DFT results

## Mg at the Σ11 (332)[1-10] symmetric tilt grain boundary in bcc Mo, areal solute density 1/0.93 nm⁻²
RPBE results
remark: the same calculation in r2SCAN missed its lab check
energy change on moving the solute from a substitutional site in bulk Mo to the most stable segregation site: -0.28 eV

## one additional In atom in an amorphous borosilicate network with four B atoms per 15 Si atoms, average of the lowest-energy sites of the cells
DFT (r2SCAN) results
remark: not checked against measurements; the glass is a bond-switching model
(+1/0) charge transition level above the VBM: 4.70 eV

## cyclo[CH(SiCl3)CHCHCHCH]* ⟶ (Cp)* + SiCl3* on CoSi2(111) with Si termination
harmonic transition-state theory on RPBE//rev-vdW-DF2 results
log10 of the backward rate constant in site⁻¹ s⁻¹ at 300 °C and unit coverages: -5.6
base-10 logarithm of the reactive sticking coefficient at 300 °C: -25.4

## amorphous In-Ga-Zn oxide (In:Ga:Zn = 1:3:2), O atom (bonded to 1 In and 2 Ga at 1.84 to 2.11 Å), defect-free, quenched sample 1
r²SCAN with semicore states results
remark: such values missed their lab check; a learned potential made the glass
¹⁷O quadrupolar coupling constant C_Q: 5.13 MHz

## isolated neutral Ag–Sb diatomic system, lowest electronic state found, head-on collision, vs. center-of-mass energy
scalar-relativistic MP2 results
remark: not checked against measurements
distance of closest approach at 1 eV: 2.013 Å
distance of closest approach at 3 eV: 1.904 Å
distance of closest approach at 10 eV: 1.712 Å
distance of closest approach at 30 eV: 1.491 Å
distance of closest approach at 100 eV: 1.228 Å
distance of closest approach at 300 eV: 0.978 Å

## SnO2 (P42/mnm) doped on the Sn site at an atomic ratio Bi/(Bi+Sn) of 6.25% (1.7×10²¹ cm⁻³), neutral dopants in a periodic supercell, undoped r2SCAN lattice parameters, without SOC
HSE06 on r²SCAN geometries results
remark: not checked against measurements; the conduction band edge is ill-defined
shift of the lowest majority-spin component of the split CBM relative to the undoped CBM: -1.500 eV
spectral weight of the lowest-energy component of the split conduction band edge Ec for majority-spin electrons: 50 %
doping-induced shift of the second-lowest sublevel of the split conduction band edge (majority spin): 0.912 eV
spectral weight of the second-lowest level into which the conduction band edge splits (majority spin): 48 %

## adsorbate-free Cu(111), C atom (bonded to 3 H and N; one of 2 alike) of intact adsorbed SiMe3(NMe2), surface coverage 1.14 nm⁻²
r²SCAN ΔSCF on r²SCAN+rVV10 geometries results
remark: not checked against measurements
C 1s core-level shift vs. C bound to 3 H and N in gas-phase DMATMS after adding the work function of the adsorbate-free surface: -0.73 eV
initial-state contribution to the C 1s core-level shift relative to C bonded to 3 H and N in gas-phase SiMe3(NMe2), with the work function of the adsorbate-free surface added: 1.52 eV
core-hole screening contribution to the C 1s BE shift with respect to C bonded to 3 H and one N in the free Me3SiNMe2 molecule, with the pre-adsorption work function added: -2.25 eV

## C_Se defect in a free-standing 1T-SnSe2 monolayer
dielectric-dependent range-separated hybrid r²SCAN results
remark: depends on the cell's size; the same atoms are lower as another defect; such values missed their lab check
(0/−1) charge transition level above the VBM: 1.78 eV
(0/−1) charge transition level below the CBM: 0.58 eV
defect level ε(0/-1) with respect to the vacuum level: -5.27 eV

## underdense amorphous InGaZnO4 of density 5.24 g/cm³, In atom (bonded to 4 O; to 5 O without the defect; 3.24 Å from the defect) at interstitial H (charge -1; as a hydroxyl; nearest metals Zn at 2.7 Å, In at 2.7 Å, Ga at 3.0 Å, Ga at 3.1 Å and In at 3.2 Å)
HSE06 on r²SCAN geometries results
remark: such values missed their lab check, which had only other elements; a learned potential made the glass; metals trap two of the electrons, and in HSE06 such forms are almost never as stable as charge +1; includes a lasting rearrangement of the glass
¹¹⁵In NQCC (C_Q): -182 MHz

## CO⁺ + RuF(CO)2 + 2e⁻ fragmentation channel of gas-phase RuF(CO)3 under electron impact
B2GP-PLYP-D3(BJ)//ωB97X-D3(BJ) results
remark: not checked against measurements
thermochemical threshold Eth(0 K): 15.12 eV

## In-Ga-Zn oxide (amorphous, 2:3:1 metal atomic ratio), In atom (bonded to 5 O; 3.47 Å from the defect) at an O vacancy holding one H (charge -1; as H on metal; the missing O was bonded to 2 In and 1 Ga; nearest metals Ga at 1.8 Å, In at 2.2 Å, In at 2.2 Å, Ga at 3.4 Å and In at 3.5 Å)
LAK on r²SCAN geometries results
remark: such values missed their lab check, which had only other elements; a learned potential made the glass; it may ionize in a larger cell; metals trap two of the electrons, and in HSE06 such forms are almost never as stable as charge +1; includes a lasting rearrangement of the glass
¹¹⁵In NQCC (C_Q): -257 MHz

## Ru(C6H6)(chd) adsorbed on Ru(0001) precovered with 2.5 CN per nm², 1.59 nm² cell, chd: 1,3-cyclohexadiene
RPBE//rev-vdW-DF2 results
remark: the same calculation in rev-vdW-DF2 missed its lab check on clean surfaces
adsorption energy (negative values indicate binding): 0.04 eV
ΔE_ads relative to the clean surface (positive = weaker adsorption): -0.16 eV

## antipolar orthorhombic Pbca Hf0.5Zr0.5O2 with a titanium cation fraction of 25%, zero external stress, random alloy modelled by one Hf12Zr12Ti8O64 SQS
r²SCAN+rVV10 results
unit-cell volume per cation site: 31.88 Å^3

## neutral complex [Ti(H2NSO3)(OH)3(H2O)2] in water, octahedral, singlet, ligand bound by 1 amide N; ligand, in any protonation state: sulfamate
ωB97M-V/SMD//B3LYP-D4 with 12 explicit outer waters results
summed IAO partial charge of the outer waters: 0.19 e

## α-cristobalite SiO2(101) with 4.9 single Si-OH groups per nm², reaction O-Mo(NMe2)3* + H2O → O-Mo(NMe2)2(OH)* + HNMe2 (co-reactant's ligand exchange; following O-H* + Mo(NMe2)4 → O-Mo(NMe2)3* + HNMe2; the grafted Mo is bonded to one O of the surface), periodic surface cell, 1.63 nm²
ωB97M-V//r²SCAN+rVV10 results
remark: r2SCAN+rVV10 missed its lab check on barriers; a lower path may exist
ΔE‡ (from the adsorbed state): 0.24 eV
transition-state energy relative to the separated reactants: -0.34 eV

## overall reaction Ni(PF3)4 (g) + SiH2I2 (g) → NiSi (s) + 4PF3 (g) + 2HI (g)
rev-vdW-DF2 results
remark: this method missed its lab check, putting depositions too far uphill
reaction energy without zero-point or thermal corrections: 2.03 eV
thermodynamic driving force as ΔG of reaction at 200 °C, each gas at 1 bar: -1.09 eV
thermodynamic driving force as ΔG of reaction at 300 °C, each gas at 1 bar: -1.66 eV
thermodynamic driving force as ΔG of reaction at 400 °C, each gas at 1 bar: -2.23 eV

## the gas-phase reaction P(nPr)3 → PH(nPr)2 + propene
ωB97M-V//PBE0-D3(BJ) results
remark: not checked against measurements
enthalpy change of the reaction at 298 K: 103.4 kJ mol⁻¹
ΔG_rxn at 298 K and 1 bar: 48 kJ mol⁻¹
ΔG_rxn at 500 K and 1 bar: 8 kJ mol⁻¹
ΔG_rxn at 700 K and 1 bar: -32 kJ mol⁻¹

## (Zn, Hf)-codoped w-AlN with Zn on 16.7% and Hf on 16.7% of cation sites, (0001) film, +2% biaxial strain, one Al32Zn8Hf8N48 SQS
r²SCAN+rVV10 results
ECN of Al: 3.9
average length of bonds to Al: 1.913 Å
ECN of Zn: 3.9
average length of bonds to Zn: 2.054 Å
ECN of Hf: 4.0
average length of bonds to Hf: 2.061 Å

## amorphous ternary oxide containing indium and zinc in a mole ratio of 1 to 1, Zn atom (bonded to 4 O; to 5 O without the defect; 2.62 Å from the defect) at interstitial H (charge -1; as a hydroxyl; nearest metals Zn at 2.5 Å, Zn at 2.6 Å, Zn at 2.7 Å, In at 2.8 Å and Zn at 3.0 Å)
DFT (r2SCAN) results
remark: not checked against measurements; a learned potential made the glass; it may ionize in a larger cell; metals trap two of the electrons, and in HSE06 such forms are almost never as stable as charge +1; includes a lasting rearrangement of the glass; without the cell's charged background, about 0.2 eV higher per unit of positive charge; with the core hole its sign may differ
initial-state Zn 1s core-level shift (CLS) from the mean Zn binding energy in the defect-free film: 0.22 eV
Zn 1s binding energy shift in the initial-state approximation, relative to the same atom without the defect: 0.45 eV

## iridium (Ir) (space group Fm-3m), vacancy-mediated migration of La, substitutional on the Ir site, paired with V_Ir
RPBE on r²SCAN geometries results
remark: not checked against measurements; may not be converged with the cell's size
binding energy of the solute–vacancy pair (positive values mean binding): 0.97 eV

## In-Ga-Zn oxide (amorphous, 5:1:3 metal atomic ratio), O atom (bonded to 3 In; 2.97 Å from the defect) at an O vacancy holding two H (charge 0; as two H on metals; the missing O was bonded to 3 In and 1 Zn; nearest metals In at 1.9 Å, In at 2.5 Å, In at 2.5 Å, Zn at 2.6 Å and In at 3.6 Å)
DFT (r2SCAN) results
remark: not checked against measurements; a learned potential made the glass; with the core hole its sign may differ
initial-state O 1s core-level shift (CLS) from the mean O binding energy in the defect-free film: -0.53 eV
O 1s binding energy shift in the initial-state approximation, relative to the same atom without the defect: -0.17 eV

## In-Ga-Zn oxide (amorphous, 5:1:6 metal atomic ratio), O atom (bonded to 2 In and 2 Zn; 3.92 Å from the defect) at interstitial H (charge -1; as H on metal; nearest metals Zn at 1.7 Å, Zn at 1.7 Å, Zn at 1.8 Å, In at 2.9 Å and Zn at 3.3 Å)
LAK on r²SCAN geometries results
remark: such values missed their lab check; a learned potential made the glass; usually not the lowest form at this charge; includes a lasting rearrangement of the glass
¹⁷O quadrupolar coupling constant C_Q: -2.27 MHz

## 4H-SiC (space group P63mc), F on C's site next to a vacancy of C, 4H polytype, charge +1, on the C site with 4 Si at 1.89 Å and the C site with 4 Si at 1.88 to 1.90 Å, atom: C with 4 Si at 1.89 to 1.96 Å, 2.9 Å from the defect
r²SCAN ΔSCF results
remark: such values missed their lab check
C 1s XPS chemical shift vs. the equivalent site in the defect-free crystal: 0.57 eV
C 1s core-level binding energy shift relative to the average over C sites in the perfect crystal: 0.59 eV
initial-state contribution to the C 1s core-level shift relative to the same site in the perfect crystal: 0.75 eV
ΔEB(C 1s) due to final-state effects (vs. the same site in the pristine host): -0.18 eV

## β-phase Si3N4(0001) with mixed surface termination, 6.0 NH2 plus 6.0 NH per nm², etch step (*N)Si(OH)3 + HCOOH(g) → *NH + Si(OCHO)(OH)3(g) (HCOOH breaking the last Si-N back bond; once the site has reacted with 2 H2O), 1.50 nm^2 surface supercell
transition-state theory on rev-vdW-DF2//r²SCAN+rVV10 results
remark: r2SCAN+rVV10 missed its lab check on barriers
log10 of the reaction rate per free site (s⁻¹) from the gas at 1 Torr and 250 °C: -7.9
log10 of the reaction rate per free site (s⁻¹) from the gas at 1 Torr and 600 °C: -4.6
log10 of the first-order rate constant in s⁻¹ for reaction of the adsorbed reactant at 25 °C: -15.6
log10 of the first-order rate constant in s⁻¹ for reaction of the adsorbed reactant at 250 °C: -3.8
log10 of the first-order rate constant in s⁻¹ for reaction of the adsorbed reactant at 600 °C: 2.6